DFT results

| Compound | Case | Method | Remark | Result |
|---|---|---|---|---|
| Si(100)-(2×1), with one H on each dimer atom | reaction Si-H* + Mo(PhEt)2 → Si-Mo(PhEt)(PhEt·H)* (Mo(PhEt)2 = bis(ethylbenzene)molybdenum), 1.18 nm² cell, gas at 10 Pa | transition-state theory on optB88-vdW//r²SCAN+rVV10 | r2SCAN+rVV10 missed its lab check on sticking probabilities; a lower path may exist; crowded by its periodic images; the saddle may be that of another motion | log k_b (base 10, backward reaction, s⁻¹) at 250 °C 9.1 |
| Mo((CH3)3CN)(N(CH3)2)2 adsorbed on Mo(110) precovered with 9.1 O per nm² | slab cell with a surface area of 1.75 nm² | optB88-vdW//rev-vdW-DF2 | the same calculation in rev-vdW-DF2 missed its lab check on clean surfaces | formation energy ΔE_f with respect to solid molybdenum and gaseous CH4, NH3 and H2 3.86 eV; adsorption energy difference from the bare surface (positive if weaker) 0.68 eV |
| dehydrated a-SiO2 (strained, exposed Si sites, 1.4 free OH nm⁻²) | C atom (bonded to 2 H, C and S) of intact adsorbed BuSH, adsorbed at an areal density of 0.69/nm² | r²SCAN+rVV10 | one small patch, and a learned potential made the glass; the surface is metastable, as it has a lower form | d(C–H) 1.09 angstrom; d_C-C 1.52 angstrom; d(C–S) 1.83 angstrom; height above the topmost non-hydrogen atom of the adsorbate-free surface 0.6 angstrom |
| the gas-phase dissociative electron attachment e⁻ + Ru(OH)2 → Ru(OH) + OH⁻ | - | ωB97M-V//ωB97X-D3(BJ) | not checked against measurements | 0 K thermochemical limit for the reaction 2.17 eV |
| a-Si2N2O with 1.7 NH2, 3.4 OH and 3.4 NH surface sites per nm² | band of the Si-N stretch of NH2 bonded to Si (mixed with the motion of the slab's own bonds; antisymmetric Si-N stretch of NH bonded to two Si; 3 modes per cell), 1.2 nm² per periodic cell | PBEsol | such values missed their lab check in r2SCAN+rVV10; one small patch, and a learned potential made the glass | intensity-weighted harmonic frequency ΣI_iω_i/ΣI_i 862 cm^-1 |
| 4H-SiC(000-1) with bilayer-height steps and H termination away from the reaction site | reaction SiH3* + H* → SiH2* + H2(g) (elimination from an adsorbed fragment; the group's H leaves with the other site's H, and its Si atom bonds to that site) at an atom of a step's edge and a top atom bonded to it (Si-SiH3 and C-H), in-plane supercell area 2.62 nm² | transition-state theory on rev-vdW-DF2//r²SCAN+rVV10 | not checked against measurements | log k (base 10, s⁻¹), 1100 °C -0.1; log k (base 10, s⁻¹), 1350 °C 1.9; log k (base 10, s⁻¹), 1600 °C 3.4 |
| gas-phase dissociative ionization e⁻ + TMDSO → CH3SiH(O)CH3⁺ (rearranged) + SiHMe2 + 2 e⁻ | parent molecule: 1,1,3,3-tetramethyldisiloxane | B2GP-PLYP-D3(BJ)//ωB97X-D3(BJ) | not checked against measurements | 0 K thermochemical limit for the reaction 10.87 eV |
| amorphous Ga-Zn mixed oxide with a molar Ga-to-Zn ratio of 1:1 | O atom (neighbours Ga at 1.87 Å (which has 3 O), Ga at 1.93 Å (5 O), Zn at 2.10 Å (4 O), Zn at 2.21 Å (5 O); 2.3 Å from the defect) at an O vacancy (charge +1; the missing O was bonded to 1 Ga and 2 Zn; nearest metals Ga at 1.8 Å, Zn at 2.1 Å, Zn at 2.2 Å, Ga at 2.9 Å and Ga at 3.3 Å) | LAK on r²SCAN geometries | not checked against measurements; a learned potential made the glass; this form is never the stable one in HSE06 | ¹⁷O isotropic hyperfine coupling constant -80.0 MHz; oxygen-17 principal hyperfine parameter A of smallest magnitude -62.0 MHz; ¹⁷O hyperfine principal value (intermediate in magnitude) -63.0 MHz; principal ¹⁷O hyperfine coupling constant of largest magnitude -114 MHz |
| gas-phase dissociation InMe3(CO) → InMe2(CO) + CH3 | - | PBE0-D3(BJ)//ωB97X-D3(BJ) | not checked against measurements | bond cleavage energy at 0 K 2.63 eV |
| the gas-phase dissociation TiCp2Cl⁻ → TiCpCl⁻ + Cp | - | ωB97M-V//ωB97X-D3(BJ) | not checked against measurements; a ground state's spin is unsure | 0 K dissociation energy 3.94 eV |
| the gas-phase abstraction WCl6 + SiCl3 → WCl5 + SiCl4 | - | r²SCAN-D4//ωB97X-D3(BJ) | the same calculation in ωB97M-V missed its lab check on transition metals' reaction enthalpies; strong spin-orbit coupling is left out | enthalpy of reaction at 298 K -196.5 kJ/mol |
| gas-phase dissociation TiCpCl2 → TiCpCl + Cl | - | r²SCAN-D4//ωB97X-D3(BJ) | not checked against measurements | bond cleavage energy at 0 K 4.59 eV |
| hydroxylated bixbyite In2O3(111) surface bearing 3.4 bridging OH/nm², after 3.4 OH/nm² were substituted by Br | 1.78 nm² slab cell | HSE06//r²SCAN+rVV10 | - | E_v of the slab's upper half relative to E_vac -8.05 eV; conduction band minimum of the slab's upper half relative to vacuum -5.21 eV |
| O_3≡Si• defect near the interface of SiO2 on the polar faces of 4H-SiC | 4.6 Å into the amorphous SiO2 from interface 1, the Si face, (0001), of 4H-SiC against SiO2, total charge 0, reaction: Si-H + HCl → Si-Cl + H2 | r²SCAN + harmonic transition-state theory | one path at one site in one model; only H's modes are counted; no tunnelling; not checked against measurements | forward H/D kinetic isotope effect at 125 °C 2.4; forward H/D kinetic isotope effect at 400 °C 1.9 |
| interstitial F in amorphous InGaZnO4 of low density (5.24 g/cm³) | at a site where it rests at charge -1 as a fluoride ion, with F bonded to In at 2.20 Å, In at 2.30 Å, In at 2.60 Å, Fermi level at the conduction band minimum, against ½F2 | HSE06 (relaxed in HSE06) | a learned potential made the glass; not checked against measurements; one site in one model | energy of formation for charge state -1 -3.30 eV |
| tetragonal (P42/nmc) HfO2 with Si on 6.25% of the cation sites, the dopants occupying adjacent cation planes in turn, normal to the c axis of the polar phase | no applied stress or strain, modeled with a Hf30Si2O64 cell | r²SCAN+rVV10 | not checked against measurements; the tetragonal cell is distorted, and is tetragonal only on average | smallest pseudocubic lattice constant 5.020 angstrom; intermediate pseudocubic lattice constant 5.045 angstrom; longest pseudocubic lattice constant 5.191 angstrom |